First-principles data

According to transition-state theory on optB88-vdW//r2SCAN+rVV10, the reaction O-H* + Ru(PhEt)(Et-chd) → O-Ru(PhEt)(Et-chd·H)* (Ru(PhEt)(Et-chd) = (1-ethyl-1,4-cyclohexadiene)(ethylbenzene)ruthenium) on methyl-terminated amorphous SiO2 with residual OH (2.8 Si-CH3 and 1.4 OH per nm²), a model of SiOCH (1.45 nm² cell, gas at 10 Pa) (remark: r2SCAN+rVV10 missed its lab check on sticking probabilities; a lower path may exist; one patch of a glass that a learned potential made; the product can fall back, so it assumes a further step that takes 1 s; the slab may have a lower form; with estimated vibrations) has a log10 of the net rate per site in s⁻¹ at 150 °C, ignoring competing reactions of -7.0, a log10 of the net rate per site in s⁻¹ at 250 °C, ignoring competing reactions of -8.7, a log10 of the net rate per site in s⁻¹ at 350 °C, ignoring competing reactions of -9.9 and a log10 of the net rate per site in s⁻¹ at 450 °C, ignoring competing reactions of -10.8.

At the transition-state theory on r2SCAN+rVV10 level, the reaction [C2H5O]* + Mo(CO)6 → [C2H5O]Mo(CO)5* + CO at a full inhibitor layer of ethanol (bound by EtOH → C2H5O* + ½ H2; 5.9 per nm²) on Mo(110) (clean surface) (1.54 nm² cell, gas at 10 Pa) (remark: not checked against measurements; from a constrained structure, not a true saddle; the separated products may be too high; the top may be a constrained point on the way into the layer; with estimated vibrations) shows a log10 of the net rate per site in s⁻¹ at 150 °C, ignoring competing reactions of -18.5, a log10 of the net rate per site in s⁻¹ at 250 °C, ignoring competing reactions of -15.6 and a log10 of the net rate per site in s⁻¹ at 350 °C, ignoring competing reactions of -13.6.

According to transition-state theory on optB88-vdW//r2SCAN+rVV10, the reaction Mo(PhEt)2 → Mo(PhEt)* + PhEt (Mo(PhEt)2 = bis(ethylbenzene)molybdenum) at a full inhibitor layer of acetylacetone (enol) (bound by Hacac + NH2* → C5H7O2* + NH3; 3.4 per nm²) on amorphous Si3N4 with 4.3 NH2 and 4.3 NH per nm² (1.16 nm² cell, gas at 10 Pa) (remark: not checked against measurements; from a constrained structure, not a true saddle; its edge-sharing tetrahedra may be unusually reactive; one patch of a glass that a learned potential made; the final products' energy is unknown; the slab has a lower form; with estimated vibrations) has a log10 of the net rate per site in s⁻¹ at 150 °C, ignoring competing reactions of -86.7, a log10 of the net rate per site in s⁻¹ at 250 °C, ignoring competing reactions of -70.8 and a log10 of the net rate per site in s⁻¹ at 350 °C, ignoring competing reactions of -60.0.

At the transition-state theory on optB88-vdW//r2SCAN+rVV10 level, the reaction triazole → C2H2N3* + H* (by N-H scission; triazole = 1,2,4-triazole) on amorphous HfO2 surface with an OH density of 6.7 nm⁻² (1.19 nm² cell, gas at 10 Pa) (remark: r2SCAN+rVV10 missed its lab check on sticking probabilities; one patch of a glass that a learned potential made; the product can fall back, so it assumes a further step that takes 1 s; with estimated vibrations) shows a log10 of the net rate per site in s⁻¹ at 150 °C, ignoring competing reactions of -3.8, a log10 of the net rate per site in s⁻¹ at 250 °C, ignoring competing reactions of -3.3, a log10 of the net rate per site in s⁻¹ at 350 °C, ignoring competing reactions of -4.5 and a log10 of the net rate per site in s⁻¹ at 450 °C, ignoring competing reactions of -5.7.

According to transition-state theory on r2SCAN+rVV10, the reaction HfI4 → HfI3* + I* at a full inhibitor layer of ethanol (bound by EtOH → C2H5O* + ½ H2; 5.7 per nm²) on bare Ru(0001) (1.57 nm² cell, gas at 10 Pa) (remark: not checked against measurements; a product has no bond to the surface, and might desorb; from a constrained structure, not a true saddle; includes a rearrangement of the surface; other bonds change too; the inhibitors move aside, over an unknown barrier; the top may be a constrained point on the way into the layer; with estimated vibrations) has a log10 of the net rate per site in s⁻¹ at 150 °C, ignoring competing reactions of -7.8, a log10 of the net rate per site in s⁻¹ at 250 °C, ignoring competing reactions of -6.5 and a log10 of the net rate per site in s⁻¹ at 350 °C, ignoring competing reactions of -5.5.

According to transition-state theory on ωB97M-V//r2SCAN+rVV10, the reaction MoO2Cl* + H2 → MoHO2* + HCl on hydroxylated monoclinic ZrO2(-111), with 4.5 bridging OH per nm², carrying the product of O-H* + MoO2Cl2 → O-MoO2Cl* + HCl (1.33 nm² cell, gas at 10 Pa) (remark: not checked against measurements; the precursor's own reaction is doubtful) has a log10 of the net rate per site in s⁻¹ at 150 °C, ignoring competing reactions of -16.8, a log10 of the net rate per site in s⁻¹ at 250 °C, ignoring competing reactions of -13.1, a log10 of the net rate per site in s⁻¹ at 350 °C, ignoring competing reactions of -10.5 and a log10 of the net rate per site in s⁻¹ at 450 °C, ignoring competing reactions of -8.7.

According to transition-state theory on r2SCAN+rVV10, the reaction [C2H5S]* + Hf(NMe2)4 → NMe2* + [C2H5S]Hf(NMe2)3 (Hf(NMe2)4 = tetrakis(dimethylamido)hafnium) at a full inhibitor layer of ethanethiol (bound by EtSH → C2H5S* + ½ H2; 6.1 per nm²), less one molecule per cell, on bare Cu(111) (1.48 nm² cell, gas at 10 Pa) (remark: not checked against measurements; from a constrained structure, not a true saddle; with estimated vibrations) has a log10 of the net rate per site in s⁻¹ at 150 °C, ignoring competing reactions of -19.5, a log10 of the net rate per site in s⁻¹ at 250 °C, ignoring competing reactions of -16.8 and a log10 of the net rate per site in s⁻¹ at 350 °C, ignoring competing reactions of -14.9.

According to transition-state theory on r2SCAN+rVV10, the reaction O-H* + MoOCl4 → O-MoOCl3* + HCl at a full inhibitor layer of acetylacetone (enol) (bound by Hacac + OH* → C5H7O2* + H2O; 3.6 per nm²) on amorphous Al2O3 surface with an OH density of 7.2 nm⁻² (1.11 nm² cell, gas at 10 Pa) (remark: not checked against measurements; a product has no bond to the surface, and might desorb; from a constrained structure, not a true saddle; one patch of a glass that a learned potential made; the adsorbed precursor is ionized, so this holds only at about one per cell; the slab has a lower form; with estimated vibrations) has a log10 of the net rate per site in s⁻¹ at 250 °C, ignoring competing reactions of -12.0, a log10 of the net rate per site in s⁻¹ at 400 °C, ignoring competing reactions of -9.5 and a log10 of the net rate per site in s⁻¹ at 550 °C, ignoring competing reactions of -7.8.

According to transition-state theory on r2SCAN+rVV10, the reaction Ru(tmm)(CO)3 → C7H5O3Ru* + H* (by C-H scission; Ru(tmm)(CO)3 = tricarbonyl(trimethylenemethane)ruthenium) at a full inhibitor layer of ethanol (bound by EtOH → C2H5O* + ½ H2; 6.7 per nm²), less one molecule per cell, on W(110) (clean surface) (1.48 nm² cell, gas at 10 Pa) (remark: not checked against measurements; assumes that the H is carried off; other bonds change too; the inhibitors move aside, over an unknown barrier; the reference layer relaxed to a lower form; with estimated vibrations) has a log10 of the net rate per site in s⁻¹ at 150 °C, ignoring competing reactions of -3.7, a log10 of the net rate per site in s⁻¹ at 250 °C, ignoring competing reactions of -3.6 and a log10 of the net rate per site in s⁻¹ at 350 °C, ignoring competing reactions of -3.5.

At the transition-state theory on optB88-vdW//r2SCAN+rVV10 level, the reaction O-[C6H11]* + Hf(NMe2)4 → O-Hf(NMe2)3* + [C6H11]NMe2 (Hf(NMe2)4 = tetrakis(dimethylamido)hafnium) at a full inhibitor layer of 3-hexyne (bound by hexyne + H* → C6H11*; 2.7 per nm²) on amorphous TiO2 surface with an OH density of 4.1 nm⁻² (1.46 nm² cell, gas at 10 Pa) (remark: not checked against measurements; one patch of a glass that a learned potential made; with estimated vibrations) shows a log10 of the net rate per site in s⁻¹ at 150 °C, ignoring competing reactions of -6.8, a log10 of the net rate per site in s⁻¹ at 250 °C, ignoring competing reactions of -6.8 and a log10 of the net rate per site in s⁻¹ at 350 °C, ignoring competing reactions of -6.7.

At the transition-state theory on rev-vdW-DF2//r2SCAN+rVV10 level, the reaction O-H* + HfI4 → O-HfI3* + HI on native copper oxide modeled as Cu2O(100) with 5.6 bridging OH nm⁻² (1.43 nm² cell, gas at 10 Pa) (remark: this method missed its lab check on sticking probabilities; includes a rearrangement of the surface; with estimated vibrations) shows a log10 of the net rate per site in s⁻¹ at 150 °C, ignoring competing reactions of 0.3, a log10 of the net rate per site in s⁻¹ at 250 °C, ignoring competing reactions of 2.4, a log10 of the net rate per site in s⁻¹ at 350 °C, ignoring competing reactions of 2.2 and a log10 of the net rate per site in s⁻¹ at 450 °C, ignoring competing reactions of 1.7.

According to transition-state theory on optB88-vdW//r2SCAN+rVV10, the reaction N-H* + Mo(NtBu)2(NMe2)2 → N-Mo(NtBu)2(NMe2)* + HNMe2 (Mo(NtBu)2(NMe2)2 = bis(tert-butylimido)bis(dimethylamido)molybdenum) on AlN(0001) with a mixed 3:1 NH2:NH3 termination, one group on every top Al atom (1.00 nm² cell, gas at 10 Pa) (remark: r2SCAN+rVV10 missed its lab check on sticking probabilities; a lower path may exist; crowded by its periodic images; the polar slab has an unscreened field) has a log10 of the net rate per site in s⁻¹ at 150 °C, ignoring competing reactions of -7.5, a log10 of the net rate per site in s⁻¹ at 250 °C, ignoring competing reactions of -7.0, a log10 of the net rate per site in s⁻¹ at 350 °C, ignoring competing reactions of -6.8 and a log10 of the net rate per site in s⁻¹ at 450 °C, ignoring competing reactions of -6.7.

According to transition-state theory on optB88-vdW//r2SCAN+rVV10, the reaction WCl5 → WCl4* + Cl* at a full inhibitor layer of butanethiol (bound by BuSH → C4H9S* + ½ H2; 5.6 per nm²) on clean (100) surface of TiN (1.78 nm² cell, gas at 10 Pa) (remark: not checked against measurements; from a constrained structure, not a true saddle; other bonds change too; the inhibitors move aside, over an unknown barrier; the product can fall back, so it assumes a further step that takes 1 s; the reference layer relaxed to a lower form; the top may be a constrained point on the way into the layer; with estimated vibrations) has a log10 of the net rate per site in s⁻¹ at 250 °C, ignoring competing reactions of -24.8, a log10 of the net rate per site in s⁻¹ at 400 °C, ignoring competing reactions of -22.6 and a log10 of the net rate per site in s⁻¹ at 550 °C, ignoring competing reactions of -21.2.

At the transition-state theory on ωB97M-V//r2SCAN+rVV10 level, the reaction O-H* + HfCl4 → O-HfCl3* + HCl on W native oxide, modeled as a-WO3 with 4.1 OH/nm² (1.46 nm² cell, gas at 10 Pa) (remark: r2SCAN+rVV10 missed its lab check on sticking probabilities; one patch of a glass that a learned potential made) shows a log10 of the net rate per site in s⁻¹ at 150 °C, ignoring competing reactions of 4.2, a log10 of the net rate per site in s⁻¹ at 250 °C, ignoring competing reactions of 4.1, a log10 of the net rate per site in s⁻¹ at 350 °C, ignoring competing reactions of 4.0 and a log10 of the net rate per site in s⁻¹ at 450 °C, ignoring competing reactions of 3.9.